Calculated properties

Al5P3As2 (space group R3m), (11-20) surface, 3.9 Å film by PBEsol -> surface energy 0.74 J/m2
RbSbF6 (space group R-3), (11-20) surface, 7.7 Å film by r2SCAN -> surface energy 0.13 J/m2
Sc3InN4 (space group No. 123), (1 1 0) surface, 11.3-Å-thick slab by PET-OMat-S (machine-learned potential) -> surface energy 0.99 J/m2
MgBe3O4 (space group No. 8), (0 1 0) surface, 5.7-Å-thick slab by SevenNet-l3i5 (machine-learned potential) -> surface energy 0.78 J/m2
MgAl2N2 (space group No. 166), (11-20) surface, 4.5-Å-thick slab by LDA (remark: doubtful: it includes the strain energy of another functional's geometry) -> surface energy 2.28 J/m2
NbP (space group I41md), (110) surface, 8.2 Å film by PBE (remark: doubtful: it includes the strain energy of another functional's geometry) -> surface energy 2.13 J/m2
In5N2P3 (space group Imm2), (100) surface, 7.8 Å film by PBEsol -> surface energy 0.71 J/m2
Cs2AgGaF6 (space group No. 225), (1 1 0) surface, 6.4-Å-thick slab by PBE -> surface energy 0.27 J/m2
MnP-type IrSi (space group No. 62), (0 0 1) surface, 9.4-Å-thick slab by PBE (remark: doubtful: it includes the strain energy of another functional's geometry) -> surface energy 2.41 J/m2
AgIn (space group No. 156), (11-20) surface, 9.8-Å-thick slab by optB88-vdW (remark: doubtful: it includes the strain energy of another functional's geometry) -> surface energy 0.55 J/m2
GaAlNAs (space group No. 160), (11-20) surface, 3.5-Å-thick slab by PET-OMAD-S (machine-learned potential) -> surface energy 0.28 J/m2
CaZrBi2 (space group No. 166), (11-20) surface, 8.6-Å-thick slab by PET-OMAD-S (machine-learned potential) -> surface energy 0.73 J/m2
HgZnS2 (space group No. 156), (11-20) surface, 7.9-Å-thick slab by RPBE (remark: doubtful: it includes the strain energy of another functional's geometry) -> surface energy 0.05 J/m2
Al3PSb2 (space group No. 44), (1 0 0) surface, 10.5-Å-thick slab by PBEsol+D3 (remark: doubtful: it includes the strain energy of another functional's geometry) -> surface energy 0.81 J/m2
Li9Bi2Sb (space group No. 71), (0 0 1) surface, 21.0-Å-thick slab by r2SCAN -> surface energy 0.56 J/m2
Ni2GeSi (space group No. 26), (0 1 0) surface, 16.9-Å-thick slab by r2SCAN+rVV10 (remark: doubtful: it includes the strain energy of another functional's geometry) -> surface energy 2.44 J/m2
Pd2InSb (space group Pmn21), (100) surface, 7.9 Å film by PBE (remark: doubtful: it includes the strain energy of another functional's geometry) -> surface energy 0.93 J/m2
TiSi (space group Cmmm), (100) surface, 7.2 Å film by r2SCAN+rVV10 (remark: doubtful: it includes the strain energy of another functional's geometry) -> surface energy 1.79 J/m2
PdZn (space group R-3m), (11-20) surface, 4.2 Å film by SevenNet-l3i5 (machine-learned potential) -> surface energy 1.44 J/m2
PbHCl (space group P63/mmc), (11-20) surface, 7.8 Å film by PET-MAD-S 1.6 (machine-learned potential) -> surface energy 0.21 J/m2
wurtzite MgO (space group P63mc), (11-20) surface, 6.6 Å film by PBEsol -> surface energy 1.46 J/m2 [expt.: MgO (Fm-3m): surface energy = 1.2 J/m² (experimental)]
TaNbN2 (space group No. 187), (11-20) surface, 8.9-Å-thick slab by PET-OMat-S (machine-learned potential) -> surface energy 2.20 J/m2
LaCuOS (space group No. 129), (1 0 0) surface, 5.9-Å-thick slab by SevenNet-l3i5 (machine-learned potential) -> surface energy 0.72 J/m2
VTaC2 (space group No. 166), (10-10) surface, 4.4-Å-thick slab by LDA (remark: doubtful: it includes the strain energy of another functional's geometry) -> surface energy 4.30 J/m2